Simulation summary

C$_{14}$H$_8$AuSb$_6$O$_2$ [P-1, #2] (external pressure of 3 GPa) was studied in rVV10, where its DOS within ~0.4 eV of E$_F$ equals 0.099 states/eV per atom.
Within DFT (r2SCAN), Mo$_4$Pd$_5$Pt$_3$ [C2, #5] is found to have a DOS within ~0.4 eV of E$_F$ of 0.614 states/eV per atom.
Within DFT (PBEsol), MoPd$_5$Te [P4/mmm, #123] (with the lattice vectors of CrPd$_5$Te) is found to have a DOS within ~0.4 eV of E$_F$ of 0.995 states/eV per atom.
K$_2$PRb [Pm-3m, #221] was studied in hybrid DFT (HSE06), where its DOS within ~0.4 eV of E$_F$ equals 0.385 states/eV per atom.
Within BEEF-vdW, Nb7Co6 [R-3m] is found to have a DOS within ~0.4 eV of E$_F$ of 1.101 states/eV per atom.
Within DFT (PBEsol), Nb$_2$O$_9$Pb$_3$Ti [P-3m1, #164] is found to have a DOS within ~0.4 eV of E$_F$ of 0.313 states/eV per atom, a Voigt–Reuss–Hill shear modulus of 56.57 GPa, an E$_{Hill}$ of 154.2 GPa, an elastic stiffness c11 of 260.6 GPa, an elastic stiffness c12 of 144.5 GPa and an elastic stiffness c13 of 161.8 GPa.
Within hybrid DFT (HSE06), AlIn [Amm2] is found to have a DOS within ~0.4 eV of E$_F$ of 0.410 states/eV per atom.
Ag12NiIn3 [P4/mmm] (-2.4% uniaxial strain along [001]) was studied in DFT (PBEsol), where its DOS within ~0.4 eV of E$_F$ equals 0.366 states/eV per atom, its strain energy E$_s$ equals 1.145 meV/atom and its uniaxial normal stress (compression negative) equals -0.809 GPa.
FeH$_4$Na$_2$ [Fmmm, #69] (120° spin spiral) was studied in SOGGA, where its DOS within ~0.4 eV of E$_F$ equals 0.618 states/eV per atom and its largest on-site spin moment equals 0.004 μ_B.
S$_2$Se$_5$Sn$_4$Te [P3m1, #156] was studied in DFT (r2SCAN), where its DOS within ~0.4 eV of E$_F$ equals 0.142 states/eV per atom.
Within DFT (r2SCAN), Au$_3$CrPd$_4$ [I4/mmm, #139] (AFM stacking of FM (101) layers) is found to have a DOS within ~0.4 eV of E$_F$ of 0.734 states/eV per atom and a largest on-site spin moment of 3.518 μ_B.
NiSiV [Pnma, #62] was studied in hybrid DFT (HSE06), where its DOS within ~0.4 eV of E$_F$ equals 0.464 states/eV per atom, its Voigt–Reuss–Hill shear modulus equals 91.64 GPa, its E$_{Hill}$ equals 240.8 GPa, its ν (Hill average) equals 0.314, its polycrystalline longitudinal sound velocity equals 7.241 km/s and its shear sound speed (polycrystalline) equals 3.773 km/s.